Pb2CdRuO6 (C2/m) | r2SCAN | magnetic moment per atom 0.20 μB/atom
Fe2Ga3Mn4 (No. 139) | r2SCAN | magnetic moment per atom 0.00 μB/atom
N2O (Pnma) | rev-vdW-DF2 | magnetic moment per atom 0.00 μB/atom
DyO4Rb5 (No. 61) | r2SCAN (remark: 4f moments left out) | magnetic moment per atom 0.00 μB/atom